Computed values

Within HSE06, silicon disulfide (SiS2) (C2/c) is found to have a calculated band gap of 2.78 eV.

Within GLLB-SC, Pb2SnO4 (I4/mmm) (on the lattice of Ba2SnO4) is found to have a calculated band gap of 3.98 eV.

Co3AgAl4 (P4/mmm) (at 3 GPa) was studied in HSE06, where its calculated band gap equals 0.00 eV.

BeHgMgS3 (P3m1) was studied in HSE06@PBE, where its calculated band gap equals 2.05 eV.

CdZrO3 (Pnma) (on the lattice of CaZrO3) was studied in PBEsol, where its calculated band gap equals 2.44 eV.

Within SCAN, C3Ge2Si2Sn (P1) (+2.4% biaxial strain in the (001) plane) is found to have a calculated band gap of 0.17 eV.

AgNi4PdSn8 (C2/m) (-2% biaxial strain in the (001) plane) was studied in HISS, where its calculated band gap equals 0.00 eV.

Within HSE06+D3(BJ), INdO (P4/nmm) is found to have a calculated band gap of 3.79 eV.

CoGe2NiTi2 (Pmc2_1) (on the lattice of Ti2CoIrGe2) was studied in HSE06, where its calculated band gap equals 0.00 eV.

Within DD-RSH-CAM, CdNaRbTe2 (C2) is found to have a calculated band gap of 2.13 eV.

Within PBEsol, AsGe2HgP3Zn (P1) is found to have a calculated band gap of 0.49 eV.

Within HSE12, K2NaYb3S6 (C2/m) (remark: doubtful: a missing or small moment may come from starting with too little spin, or none) is found to have a calculated band gap of 0.00 eV.